First-principles data

A bismuth atom occupying a tellurium lattice site (Bi_Te) in Ba2SeTe in R-3m, #166 (substitution level 1/7) was studied in WC, where its total magnetic moment per cell equals 1 μ_B and its maximum site-projected spin moment equals 0.214 μ_B.

Within PBE0, a neutral La-on-Zr antisite (site 2 of 2) in La4Zr3O12 in R-3 (38-atom cell) is found to have a calculated widest DOS gap near the Fermi level EF of 4.284 eV, a calculated E_gap (HOMO-LUMO) of 0.000 eV, a total magnetic moment per cell of 1 μ_B and a maximum site-projected spin moment of 0.278 μ_B.

the MnFe3Ni2(001) surface in C2/m, #12 (d_slab = 5.2 Å) was studied in r2SCAN, where its calculated electronic band gap equals 0.00 eV.

Within PBEsol, a magnesium atom occupying a calcium lattice site (Mg_Ca) in Ca2PdCuP2 in P-6m2, #187 (substitution level 1/18) is found to have an electronic DOS in a window of about ±0.4 eV centered on the Fermi energy of 0.219 states/eV per atom.

the LaIrCoO6(11-20) surface in P312, #149 (d_slab = 7.6 Å) was studied in PBEsol (remark: doubtful), where its work function φ equals 5.74 eV.

A sulfur atom occupying a boron lattice site (S_B) in Ta3B2 in P4/mbm, #127 (substitution level 1/12) was studied in HSE06, where its electronic DOS in a window of about ±0.4 eV centered on the Fermi energy equals 0.195 states/eV per atom.

Within HSE06, the (010) surface of Y2CrMnO6 in P21/c (11.3 Å film) (remark: not the ground state) is found to have a surface energy of 1.26 J m⁻².

Within SevenNet-l3i5 (machine-learned potential), a thallium atom occupying a tin lattice site (Tl_Sn) in rock-salt tin monotelluride (substitution level 1/16) is found to have a substitution energy of -0.08 eV.

A neutral tellurium monovacancy (V_Te) (site 1 of 2) in Sc6Ge2PTe3 in C2/m, #12 (36 atoms per supercell, pure elements as reference) was studied in PET-MAD-S 1.6 (machine-learned potential), where its formation enthalpy equals 3.71 eV.

Within r2SCAN, a palladium atom occupying a tin lattice site (Pd_Sn) in kesterite copper zinc tin selenide in I-4, #82 (substitution level 1/4) is found to have a substitution energy of 1.30 eV.

Within BEEF-vdW, a neutral Sr vacancy in SrNiCu2 in R3m (32-atom cell) is found to have an electronic DOS in a window of about ±0.4 eV centered on the Fermi energy of 0.501 states/eV per atom.

Within HSE06, the In2Te(010) surface in Cmcm, #63 (d_slab = 6.5 Å) is found to have a calculated electronic band gap of 0.00 eV.